First-principles data

## ordered Y2NBr2.5Cl0.5 (space group Cm)
PET-OMAD-S (machine-learned potential) results
isotropic aggregate VS: 1.647 km/s
θD^el: 185.8 K

## W3Fe5 (space group P4/mmm)
HSE06 hybrid DFT results
isotropic aggregate VS: 2.646 km/s
θD^el: 370.1 K

## La2W4SiGe3C2 (space group I4mm)
PET-OMAD-S (machine-learned potential) results
isotropic aggregate VS: 2.848 km/s
θD^el: 369.9 K

## Cs3La3TeS5 (space group Cm)
MACE-MPA-0 (machine-learned potential) results
isotropic aggregate VS: 1.682 km/s
θD^el: 171.1 K

## Ag2CuSn (space group Imm2)
GGA-PBEsol results
isotropic aggregate VS: 1.591 km/s
θD^el: 209.1 K

## LuSc2In2N5 (space group Imm2)
GGA-PBEsol results
isotropic aggregate VS: 3.914 km/s
θD^el: 563.1 K

## PtInSn (space group F-43m)
PET-OMAD-S (machine-learned potential) results
isotropic aggregate VS: 1.509 km/s
θD^el: 181.6 K

## Ag2HgCl2Br2 (space group C2)
GFN1-xTB (tight binding) results
remark: doubtful: it relaxed to a cell whose proportions differ from the given one's by over 8%
isotropic aggregate VS: 0.901 km/s
θD^el: 94.06 K

## Ba2TaNbO7 (space group Cm)
GGA-PBEsol results
isotropic aggregate VS: 1.767 km/s
θD^el: 218.3 K

## Hf2Zr4Ga3N3 (space group P1)
PET-OMAD-S (machine-learned potential) results
isotropic aggregate VS: 3.066 km/s
θD^el: 406.2 K

## BAl6P6As (space group R3m)
GGA-PBEsol results
isotropic aggregate VS: 4.173 km/s
θD^el: 513.9 K

## ordered MgHfAs0.5P1.5 (space group Pm)
PET-OMat-S (machine-learned potential) results
isotropic aggregate VS: 2.846 km/s
θD^el: 350.8 K

## NaLa2RuO6 (space group C2/m)
HSEsol results
remark: not the ground state
isotropic aggregate VS: 2.399 km/s
θD^el: 343.1 K

## Al7PSb6 (space group I-4m2)
GGA-PBEsol results
isotropic aggregate VS: 2.737 km/s
θD^el: 299.6 K

## Pd4Ag4AlGa (space group Cmmm)
PET-OMAD-S (machine-learned potential) results
isotropic aggregate VS: 2.077 km/s
θD^el: 281.0 K

## Cu2Au2Ag (space group C2/c)
EAM (force field) results
isotropic aggregate VS: 1.566 km/s
θD^el: 213.3 K

## Rh3Pt6Zn2Cd (space group C2/m)
MACE-MPA-0 (machine-learned potential) results
isotropic aggregate VS: 2.231 km/s
θD^el: 301.6 K

## Cs2NaAsBrCl5 (space group I4mm)
MACE-MPA-0 (machine-learned potential) results
isotropic aggregate VS: 1.759 km/s
θD^el: 184.0 K

## InGaOSe2 (space group Cc)
r2SCAN meta-GGA results
remark: doubtful: it relaxed to a cell whose proportions differ from the given one's by over 8%
isotropic aggregate VS: 1.375 km/s
θD^el: 155.6 K

## Mg4ZnCdSe6 (space group P1)
MACE-MPA-0+D3(BJ) (machine-learned potential) results
isotropic aggregate VS: 2.066 km/s
θD^el: 233.6 K

## YAlN2 (space group C2/m)
r2SCAN meta-GGA results
isotropic aggregate VS: 3.822 km/s
θD^el: 527.3 K

## Cs2HgFBr3 (space group Immm)
GGA-PBEsol results
isotropic aggregate VS: 1.049 km/s
θD^el: 108.9 K

## In3Ga2Al2P7 (space group R3m)
GGA-PBEsol results
isotropic aggregate VS: 3.163 km/s
θD^el: 372.1 K

## CsTaOBr2Cl2 (space group C2)
GGA-PBEsol results
isotropic aggregate VS: 1.419 km/s
θD^el: 154.4 K